According to r²SCAN+rVV10, a hexagonal wurtzite ZnO(0001) slab between the Ti-terminated (111) surfaces of two TiN electrodes shorted together (single-domain film of 8 cation layers, rocksalt TiN strained to the film lattice) (remark: not checked against measurements; an interface reacted; carriers spilled into the film in r2SCAN+rVV10, so barriers and fields reflect a pinned band edge, not the interface) has a bulk-normalized out-of-plane polarization at the film's midplane of 101 %.
According to optB88-vdW//rev-vdW-DF2, the reaction CH2CC* → CH2* + C2* on Al-terminated NiAl(100) (remark: the same calculation in rev-vdW-DF2 missed its lab check) has an intrinsic activation energy of the surface step, from the adsorbed reactant of 1.64 eV.
According to DFT-PBEsol, nickel atoms randomly occupying tungsten lattice sites in W (tungsten) in Im-3m (N_defects/N_sites = 12.0/100) has a root-mean-square displacement of atoms from their ideal lattice positions of 0.06 Å and a maximum principal strain across cells, referenced to the volume-matched perfect crystal, with an uncertainty of up to 2 percentage points of 0.4 %.
According to DD-PBE0 on HSE06 geometries, Be on Ga's site in β-Ga2O3 in C2/m (charge +1, spin 1, on the Ga site with 4 O at a mean 1.84 Å, about C1 symmetry, nucleus: O with 3 Ga at 1.87 to 1.99 Å, 4.65 Å from the atom with the most spin) (remark: a lower, rearranged state exists) has an isotropic ¹⁷O HFCC of -23.8 MHz, a uniaxial hyperfine constant b of the oxygen-17 nucleus (A∥ = a + 2b) of -17.4 MHz, a C_Q(¹⁷O) of 1.79 MHz and a Voronoi atomic spin population ρ of 0.203 electrons.